Computed values

With HSE06, we obtain for Ti3TaNb2W3Al3 [Cmm2] a theoretical band gap of 0.0 eV.
With PET-OMat-S (machine-learned potential), we obtain for B2 ZnMn [Pm-3m] (on the lattice of TaMn) (remark: without LO-TO splitting) a top optical phonon of 204 cm⁻¹.
Calculations on W3Cr [Fm-3m] with r2SCAN yield a lowest optical phonon at the zone centre (negative if imaginary) of 175.9 cm⁻¹.
Calculations on Ti3Co2In3 [P-62m] with BLYP yield a density of states within about 0.2 eV of the Fermi level of 0.561 states/eV per atom.